compound & space group & system & functional & remark & result \\
\hline
TaZr3Mg5 & Imm2 & - & SG4 & - & ΔEf 0.1 eV/atom \\
(001)-oriented In2PdSc surface & Cmcm & 3.6 Å film & DFT (LDA) & doubtful: it includes the strain energy of another functional's geometry & surface energy σ 1.6 J/m^2 \\
Ti5TaSb2 & P-4m2 & - & MS-B86bl & - & DOS within ~0.4 eV of EF 1.322 states/eV per atom \\
PtLa2Se & R-3m & - & DFT-PBEsol & - & ΔEf -1.5 eV/atom \\
InSbS4 & P2/m & - & DFT (LDA) & doubtful: it includes the strain energy of another functional's geometry & ΔEf -0.4 eV/atom \\
CuCoSr2P2 & P-6m2 & neutral antisite phosphorus on the copper sublattice (PCu), 24-atom cell & PBEsol+DMFT & - & largest local d moment surviving at long times in the paramagnet 0.827 Bohr magnetons; instantaneous d-shell moment (maximum over sites) 1.522 Bohr magnetons \\
(100)-oriented AuTaHf surface & P4/nmm & 5.1 Å film & r2SCAN+SOC & - & DOS within ~0.2 eV of EF 0.936 states/eV per atom \\
Zn2Mg2SeTe3 & Pm & arsenic-on-selenium substitution (AsSe), 1 in 4 & DFT-r2SCAN & - & ΔE_sub 2.1 eV \\
(11-20)-oriented Al2NiTi surface & P3m1 & 9.8 Å film & vdW-DF-cx & - & theoretical band gap Eg 0.0 eV \\
Al2Ga2P3Sb & Pm & - & DFT-r2SCAN & - & lattice parameter along the a axis 5.625 Å; lattice parameter b 3.978 Å; unit-cell parameter c 7.967 Å \\
indium(II) telluride (InTe) & Fm-3m & gold-on-indium substitution (AuIn), 1 in 16 & DFT-PBEsol & - & DOS within ~0.4 eV of EF 0.393 states/eV per atom \\
Sn2NiLa6 & Fm-3m & - & DFT-PBEsol & - & isotropic Poisson ratio (VRH) 0.253; longitudinal acoustic velocity (polycrystalline average) 3.306 km/s; aggregate shear-wave velocity VS 1.901 km/s; Debye temperature from elastic constants 204.0 K \\